Compound & Symmetry & Case & Method & Theoretical bandgap energy [eV] \\
\hline
In$_2$Ga$_4$PAs$_5$ & No. 25 & -2.4% uniaxial strain along [001] & GW (G₀W₀@r2SCAN) & 1.1 \\